Computed values

## Ni₂Nb₉S₆ in P-62m, hexagonal
r²SCAN results
avg. Bader vol. (Ni): 15.9 Å^3
avg. Bader vol. (Nb): 14.8 Å^3
avg. Bader vol. (S): 22.4 Å^3

## Ti₂VPtC in P4/mmm, tetragonal
r²SCAN results
avg. Bader vol. (Ti): 9.3 Å^3
avg. Bader vol. (V): 10.3 Å^3
avg. Bader vol. (Pt): 27.2 Å^3
avg. Bader vol. (C): 11.9 Å^3

## Sc₂ZrZn₆ in P6/mmm, hexagonal
r²SCAN results
reflectance at 450 nm: 42 %
reflectance at 550 nm: 45 %
reflectance at 633 nm: 53 %
reflectance at 650 nm: 54 %

## Mg6Ga10Al in P-31m
r²SCAN results
Ga 4s contribution to N(EF) in states per eV per Ga atom: 0.11
Ga 4p contribution to N(EF) in states per eV per Ga atom: 0.40
Al 3p contribution to N(EF) in states per eV per Al atom: 0.28